Calculated properties

compound & symmetry & functional & remark & formation energy from the elements [eV/atom] \\
\hline
AlGaO$_6$Sc$_2$ & Cm & PW91 & doubtful: it includes the strain energy of another functional's geometry & -2.9 \\